Computed values

Au4Zn(201) surface [C2/m] by r²SCAN -> work function 4.94 eV
Mn3ZnB4(001) surface [Pmmm] by GGA-PBEsol -> work function 4.21 eV
Hf3C2Sb2(0001) surface [R-3m] by r²SCAN -> work function 4.71 eV
Ca5Pt3(112) surface [I4/mcm] by r²SCAN -> work function 2.73 eV
WNiPd(021) surface [Pmmn], no spin by r²SCAN -> work function 4.96 eV
CrRu3(0001) surface [P63/mmc] by r²SCAN -> work function 4.64 eV
Pt4CuAl(131) surface [Cmmm] by r²SCAN -> work function 5.32 eV
V3IrAl2(0001) surface [P6/mmm] by GGA-PBEsol -> work function 3.97 eV
Cu6Sn5(112) surface [C2/c] by RPBE -> work function 4.16 eV
Th2GeTe(10-14) surface [R-3m] by GGA-PBEsol -> work function 3.36 eV
HfZr2Ge [P42/n], (001) surface by GGA-PBEsol -> work function 4.16 eV
Ti9Ta7N24(40-41) surface [R-3] by r²SCAN -> work function 5.92 eV
NaTh2Ga2Ge2N2 [P-3m1], (0001) surface by r²SCAN+rVV10 -> work function 2.82 eV
Y4Hf6Ga2N5(101) surface [C2/m] by GGA-PBEsol -> work function 3.43 eV
TiPd2Zn [Fm-3m], (211) surface by r²SCAN -> work function 4.09 eV
CaRh3Zn2(30-31) surface [P6/mmm] by GGA-PBEsol -> work function 4.14 eV